Task: estimate the RPBE//r²SCAN+rVV10 result for the reaction S(g) → S(surface) on Au(100) slab, initially bare, with S surface coverage of 5.9 atoms per square nanometre (1.34 nm² cell) (remark: r2SCAN+rVV10 missed its lab check; a rebuilt layer, which a real surface needn't reach).
Answer: mean ΔE_rxn from zero up to this coverage -3.14 eV

Task: estimate the RPBE//r²SCAN+rVV10 result for the reaction 1/2 H2(g) → H(surface) on Nb(110) slab, initially bare, with H surface coverage of 9.8 atoms per square nanometre (0.92 nm² cell) (remark: r2SCAN+rVV10 missed its lab check).
Answer: mean ΔE_rxn from zero up to this coverage -0.81 eV and avg. reaction energy, initial coverage 6.5 nm⁻², final coverage as stated -0.76 eV

Task: estimate the HSE06//r²SCAN+rVV10 result for the reaction H(surface) + 1/2 F2(g) → F(surface) + 1/2 H2(g) on mixed H/F-terminated Ge(111), made from the one-H-per-top-Ge-atom surface by replacing 2.4 H per nm² with F (1.25 nm² cell) (remark: r2SCAN+rVV10 missed its lab check on metals).
Answer: mean ΔE_rxn from zero up to this coverage -3.11 eV

Task: estimate the HSE06//r²SCAN+rVV10 result for the reaction N(surface) + 3 HBr(g) → 3 Br(surface) + NH3(g) on initially clean (10-10) surface of GaN after 2.0 N per nm² have each been replaced by 3 Br (0.99 nm² cell) (remark: not checked against measurements).
Answer: mean ΔE_rxn from zero up to this coverage -3.95 eV and avg. reaction energy, initial coverage 1.0 nm⁻², final coverage as stated -3.64 eV